magnesium tin fluoride MgSnF6 in #148
functional: DFT (r2SCAN)
shortest Sn–F bond length: 1.97 Å
shortest Mg–F bond length: 1.98 Å

Cu9SbAs2S12 in #121
functional: HSE06 + SOC
intrinsic carrier concentration at 300 K: 1.6e+14 per cm³
intrinsic carrier concentration at 600 K: 2.2e+17 per cm³
intrinsic carrier concentration at 900 K: 3.4e+18 per cm³

Ca4Bi6O13 in Amm2
functional: DFT (r2SCAN)
ε(0): 28.9

Li10N3Br in #187
functional: DFT (r2SCAN)
remark: signs depend on the cell's orientation
second-harmonic generation coefficient d22: -0.76 pm/V

MgB in R-3m
functional: DFT (r2SCAN)
intrinsic resistivity at 300 K: 5.8 μΩ cm

Y2CrO6 in C2/c
functional: DFT (r2SCAN)
volume per atom: 12.3 Å^3/atom

Pd2In3 in P-3m1, at 300 K
functional: DFT (r2SCAN)
remark: metallic, and in good metals electrons carry most of the heat; the lattice part leaves out scattering by electrons, so may be too high
electronic thermal conductivity κ_e at 300 K estimated using the Wiedemann-Franz law: 84 W m⁻¹ K⁻¹
lattice thermal conductivity: 2.3 W m⁻¹ K⁻¹
lattice thermal conductivity κ_l in the absence of isotopic disorder: 2.3 W m⁻¹ K⁻¹
lattice contribution to the thermal conductivity with 100 nm grains: 1.7 W m⁻¹ K⁻¹
lattice thermal diffusivity: 1.1 mm²/s
C_V per unit volume: 2.02 MJ/(m³ K)
heat-capacity-weighted anharmonic linewidth (% of frequency): 3.3

La2O2(SeO4) in #15, 300 K
functional: DFT (r2SCAN)
grain-interior phonon thermal conductivity parallel to a at 100 nm grain size: 2.1 W m⁻¹ K⁻¹
lattice contribution to the thermal conductivity along b within one grain of size 100 nm: 3.3 W m⁻¹ K⁻¹
lattice thermal conductivity along the c axis within a single 100 nm grain: 3.5 W m⁻¹ K⁻¹

WMo2Te2Se4 in #156
functional: r²SCAN+rVV10
calculated band gap: 0.63 eV

rubidium vanadium oxide RbV3O8 in #11, electrons in the conduction band
functional: r²SCAN + SOC
900 K Seebeck coefficient when doped to 1e+18 carriers per cubic centimeter: -740 uV/K
900 K Seebeck coefficient when doped to 1e+19 carriers per cubic centimeter: -542 uV/K
900 K Seebeck coefficient when doped to 1e+20 carriers per cubic centimeter: -343 uV/K
900 K Seebeck coefficient when doped to 1e+21 carriers per cubic centimeter: -145 uV/K

ZnGaPS in #160, 600 K
functional: DFT (r2SCAN)
lattice thermal conductivity: 13 W m⁻¹ K⁻¹
lattice thermal conductivity κ_l in the absence of isotopic disorder: 14 W m⁻¹ K⁻¹
lattice contribution to the thermal conductivity with 100 nm grains: 5.9 W m⁻¹ K⁻¹
lattice thermal diffusivity: 6.7 mm²/s
C_V per unit volume: 2.01 MJ/(m³ K)
heat-capacity-weighted anharmonic linewidth (% of frequency): 2.7

Ba2ScHO3 in #107, 300 K
functional: DFT (r2SCAN)
lattice thermal conductivity: 5.3 W m⁻¹ K⁻¹
lattice thermal conductivity κ_l in the absence of isotopic disorder: 5.3 W m⁻¹ K⁻¹
lattice contribution to the thermal conductivity with 100 nm grains: 3.1 W m⁻¹ K⁻¹
lattice thermal diffusivity: 2.7 mm²/s
C_V per unit volume: 1.97 MJ/(m³ K)
heat-capacity-weighted anharmonic linewidth (% of frequency): 3.2

rubidium palladium sulfide Rb2Pd3S4 in #69, electrons in the conduction band
functional: HSE06 + SOC
900 K Seebeck coefficient when doped to 1e+18 carriers per cubic centimeter: -743 uV/K
900 K Seebeck coefficient when doped to 1e+19 carriers per cubic centimeter: -544 uV/K
900 K Seebeck coefficient when doped to 1e+20 carriers per cubic centimeter: -347 uV/K
900 K Seebeck coefficient when doped to 1e+21 carriers per cubic centimeter: -150 uV/K

AuAlS2 in R-3m, electrons
functional: HSE06 + SOC
peak τ-scaled power factor σS²/τ at 300 K: 8.4 ×10¹⁰ W/(m K² s)
peak τ-scaled power factor σS²/τ at 600 K: 22 ×10¹⁰ W/(m K² s)
peak τ-scaled power factor σS²/τ at 900 K: 40 ×10¹⁰ W/(m K² s)

D019 WIr3
functional: PBEsol + SOC
plasma energy ħω_p along a: 4.4 eV
plasma energy along the c axis: 4.8 eV

hexagonal Laves phase MoBe2
functional: DFT (r2SCAN)
maximum phonon frequency: 697 cm⁻¹
DOS-weighted average phonon frequency ω_av: 416 cm⁻¹
T_D derived from the average phonon frequency: 797 K
width of the largest phonon bandgap: 103 cm⁻¹
ZPVE: 77.3 meV/atom
constant-volume specific heat capacity at 298 K: 0.467 J/(g K)

CaFe2Si4O12 in #5, 600 K
functional: r²SCAN+U
frequency at 50% cumulative lattice thermal conductivity for 100 nm grains: 90 cm⁻¹
frequency at 90% cumulative lattice thermal conductivity for 100 nm grains: 405 cm⁻¹

palladium thallium hydride Pd3TlH in #221, electrons in the conduction band
functional: HSE06 + SOC
900 K Seebeck coefficient when doped to 1e+18 carriers per cubic centimeter: 22 uV/K
900 K Seebeck coefficient when doped to 1e+19 carriers per cubic centimeter: 22 uV/K
900 K Seebeck coefficient when doped to 1e+20 carriers per cubic centimeter: 21 uV/K
900 K Seebeck coefficient when doped to 1e+21 carriers per cubic centimeter: 14 uV/K

NaSr3SbO6 in #167
functional: DFT (r2SCAN)
root mean square atomic displacement (Na, ∥ c, 298 K): 0.075 Å
Na RMS displacement ⊥ c at 298 K: 0.107 Å
root mean square atomic displacement (Sr, ∥ c, 298 K): 0.077 Å
Sr RMS displacement ⊥ c at 298 K: 0.078 Å
root mean square atomic displacement (Sb, ∥ c, 298 K): 0.057 Å
Sb RMS displacement ⊥ c at 298 K: 0.057 Å

potassium magnesium arsenide KMgAs in #129, 300 K
functional: r²SCAN+rVV10
frequency at 50% cumulative lattice thermal conductivity for 100 nm grains: 79 cm⁻¹
frequency at 90% cumulative lattice thermal conductivity for 100 nm grains: 221 cm⁻¹

gold indium sulfide AuInS2 in #194, 300 K
functional: DFT (r2SCAN)
grain-interior phonon thermal conductivity parallel to a at 100 nm grain size: 3.2 W m⁻¹ K⁻¹
lattice contribution to the thermal conductivity along b within one grain of size 100 nm: 3.2 W m⁻¹ K⁻¹
lattice thermal conductivity along the c axis within a single 100 nm grain: 7.6 W m⁻¹ K⁻¹

Sr2Ta2O7 in C2/m
functional: DFT (r2SCAN)
vibrational Helmholtz free energy at 50 K: 62 meV/atom
vibrational Helmholtz free energy at 100 K: 59 meV/atom
vibrational Helmholtz free energy at 200 K: 47 meV/atom
vibrational Helmholtz free energy at 298 K: 26 meV/atom
vibrational Helmholtz free energy at 600 K: -74 meV/atom
vibrational Helmholtz free energy at 1000 K: -263 meV/atom

magnesium zinc oxide MgZn2O3 in #44
functional: DFT (r2SCAN)
ΔE_f: -2.04 eV atom⁻¹

iron germanide Fe13Ge3 in #221
functional: DFT (PBEsol)
λ_tr (minority spin): 0.64

C14H8CuF4N4O4 in #2
functional: r²SCAN+rVV10 and HSE06
ε(0): 3.5

HoB2 in P6/mmm
functional: DFT (r2SCAN)
SC gap with 4f magnetism ignored: 0.14 meV
spread in the superconducting gap Δ (no 4f moments): 69 %
London penetration depth in the absence of 4f moments: 43 nm
coherence length in the absence of 4f local moments: 720 nm
phonon-enhanced Sommerfeld coefficient: 2.8 mJ/(K² mol of formula units)
spin-summed Fermi-level DOS: 0.28 per eV per atom

Ca(N2H4)2(BH4)2 in #12
functional: hybrid DFT (HSE06)
electronic part of the relative permittivity (ε_el): 2.57
index of refraction (n): 1.60
birefringence magnitude: 0.036
optical reflectivity at photon energies below E_g: 0.054
electronic part of the polarisability (α_el): 14.8 Å³ per formula unit

HgBeS2 in I-42d, holes
functional: r²SCAN + SOC
600 K Seebeck coefficient when doped to 1e+18 carriers per cubic centimeter: 686 uV/K
600 K Seebeck coefficient when doped to 1e+19 carriers per cubic centimeter: 489 uV/K
600 K Seebeck coefficient when doped to 1e+20 carriers per cubic centimeter: 300 uV/K
600 K Seebeck coefficient when doped to 1e+21 carriers per cubic centimeter: 144 uV/K

Ag2ZrTeO6 in R-3, holes
functional: r²SCAN + SOC
peak τ-scaled power factor σS²/τ at 300 K: 17 ×10¹⁰ W/(m K² s)
peak τ-scaled power factor σS²/τ at 600 K: 20 ×10¹⁰ W/(m K² s)
peak τ-scaled power factor σS²/τ at 900 K: 20 ×10¹⁰ W/(m K² s)

rubidium silver sulfide RbAg3S2 in #12
functional: DFT (r2SCAN)
remark: without LO-TO splitting
highest-frequency Γ mode without LO–TO splitting: 274 cm⁻¹

SrNiP2O7 in P21/c
functional: r²SCAN+U and HSE06
highest polar longitudinal optical phonon frequency: 1206 cm⁻¹

Rb3VO(CO3)(O2)2 in Cm, electrons
functional: HSE06 + SOC
remark: The electrons are so heavy that they may hop rather than move in bands, which the calculation assumes
900 K Seebeck coefficient when doped to 1e+18 carriers per cubic centimeter: -776 uV/K
900 K Seebeck coefficient when doped to 1e+19 carriers per cubic centimeter: -578 uV/K
900 K Seebeck coefficient when doped to 1e+20 carriers per cubic centimeter: -379 uV/K
900 K Seebeck coefficient when doped to 1e+21 carriers per cubic centimeter: -175 uV/K